First-principles data

* ZrSe2 on GaSe: HSE06 with r2SCAN's spin-orbit shift computed bandgap of GaSe 2.983 eV, computed bandgap of ZrSe₂ 1.075 eV
* chromium aluminum carbide (0001) [P6₃/mmc] deposited on cesium auride (110) [Pm3̄m]: r2SCAN+rVV10 minimum distance across the interface d_min 2.66 Å, dipole-induced potential shift at the interface 2.50 eV
* Ti3Ir on amorphous Al2O3: r2SCAN (remark: a learned potential made the glass) separated-electrode WF 3.521 eV, unrelaxed interfacial separation energy per unit area 3.480 J/m^2
* P-3m1 La2O3(01-11) on R-3m NaInSe2(10-11): r2SCAN+rVV10 with HSE06 band edges hole barrier from La₂O₃ into NaInSe₂ -0.66 eV, electron barrier from NaInSe₂ into La₂O₃ 2.84 eV
* ErPt₃/AlGaN₂ (0001̄): r2SCAN with HSE06 band edges (remark: this method failed its lab check; 4f levels left out) n-SBH 2.93 eV, p-SBH 1.26 eV
* 1L-tin monosulfide/1L-gallium telluride: r2SCAN+rVV10 with HSE06 band edges (remark: this method failed a lab check: barrier for holes) hole barrier from GaTe into SnS -0.572 eV
* dicobalt silicide (001) [Pnma] deposited on K₃OI (100) [Pm3̄m]: r2SCAN+rVV10 minimum distance across the interface d_min 1.71 Å, dipole-induced potential shift at the interface 4.15 eV
* yttrium nitride (100) [Fm3̄m]/ferric oxide (101̄1) [R3̄c] heterostructure: r2SCAN+rVV10 with HSE06 band edges hole barrier from YN into Fe₂O₃ 1.72 eV, electron barrier from Fe₂O₃ into YN -0.66 eV
* P-3m1 Ta2C(01-11) on P63/mmc AgAlO2(10-10): r2SCAN+rVV10 minimum distance across the interface d_min 2.13 Å, dipole-induced potential shift at the interface 0.35 eV
* tin (100) on top of Ti-ended lead titanate (100) (tetragonal perovskite type): r2SCAN+rVV10 with HSE06 band edges n-SBH 0.83 eV
* HfNBr on MoSi2N4: r2SCAN+rVV10 E_bind 17.51 meV/Å^2, vdW gap width 3.40 Å, interface dipole (ID) 0.031 eV
* Fm-3m YP(100) on Imma SiB3(010): r2SCAN+rVV10 with HSE06 band edges (remark: this method failed a lab check: a barrier's change between two metals on one substrate) n-SBH 0.62 eV, p-SBH 1.57 eV